Calculated properties

formula	symmetry	case	method	remark	result
polar orthorhombic (Pca2_1) ZrO2, La on 6.25% of cation sites, Y on 6.25% of cation sites, compensating O vacancies on 3.12% of O sites	-	stress-free, one quasi-random Zr28La2Y2O62 cell, single domain, axis 1 the long one and 3 along the polarization as counted from fluorite	r2SCAN	not checked against measurements; the polar phase is strongly distorted; functionals disagree widely	piezoelectric strain constant d33 0.2 pm/V; d33,f piezo coefficient of a clamped thin film (c-axis direction) -0.25 pm/V
polar orthorhombic (Pca2_1) HfO2, Gd on 12.5% of cation sites, Ge on 6.25% of cation sites, compensating O vacancies on 3.12% of O sites	-	stress-free, one quasi-random Hf26Gd4Ge2O62 cell	PBEsol	-	average low-frequency dielectric constant at constant strain 23.8; static dielectric tensor component ε_11 at fixed strain, with 1 along the long axis a 21.3; static relative permittivity ε_r along the b axis at constant strain 24.9; static dielectric constant along the polar c axis at fixed strain 25.2
zinc-blende indium monoarsenide	F-43m, No. 216	Li replacing In (Li_In), charge -2, no free-carrier scattering, 1e20 defects/cm³	HSE06 (partly with r2SCAN force constants) + T-matrix and Boltzmann transport	the same calculation in r2SCAN missed its lab check on dopants that give free carriers; the defect's scattering is probably a little low; the change in the bonds probably reaches beyond the atoms calculated	suppression of the phonon thermal conductivity at 300 K 49 %; defect contribution to the thermal resistivity at 300 K 35 m K/kW
bare Ru(0001) surface	-	RuO4 adsorbed on a full inhibitor layer of hexanethiol (bound by HexSH → C6H13S* + ½ H2; 5.7 per nm²), 1.57 nm² cell	optB88-vdW//r2SCAN+rVV10	not checked against measurements; the adsorbed precursor is ionized, so this holds only at about one per cell	non-dissociative adsorption energy (negative if bound) -1.11 eV
bare AlN(10-10)	-	Cl atom (bonded to Al of the surface) of reacted MoO2Cl2 (split into ClMoO2 (on Al and N) and Cl (on Al)), coverage 1.08 per nm²	PBEsol ΔSCF on r2SCAN+rVV10 geometries	its lab check passed, but had no case like this; other products may be lower	chlorine 2p3/2 ionisation energy referred to the adsorbate-free surface's vacuum level after calibration against a single measured line 202.87 eV
(2×1)-reconstructed Si(100) carrying one H on every dimer atom	-	etch step (*Si)SiF3 + HCl(g) → *SiH + SiClF3(g) (HCl breaking the last Si-Si back bond; once the site has reacted with 2 HF), 1.18 nm² cell	rev-vdW-DF2//r2SCAN+rVV10	not checked against measurements; other bonds change too	reaction energy from the separated reactants to the adsorbed products, before desorption -0.32 eV
xenon–thallium neutral-atom pair in isolation	-	lowest electronic state found, relative to the separate atoms	scalar-relativistic MP2	not checked against measurements; lacks spin-orbit coupling, which matters here	two-body interaction energy at 3.25 Å separation 0.035 eV; two-body interaction energy at 3.5 Å separation -0.044 eV
amorphous HfO2 with 6.7 OH/nm²	-	reaction O-H* + Hf(OtBu)4 → O-Hf(OtBu)3* + tBuOH (Hf(OtBu)4 = tetrakis(tert-butoxo)hafnium) at a full inhibitor layer of (dimethylamino)trimethylsilane (bound by SiMe3(NMe2) + H* → SiC3H9* + C2H7N; 2.5 per nm²), less one molecule per cell,, 1.19 nm² cell	rev-vdW-DF2//r2SCAN+rVV10	not checked against measurements; crowded by its periodic images; one patch of a glass that a learned potential made	E_a from the adsorbed state 1.65 eV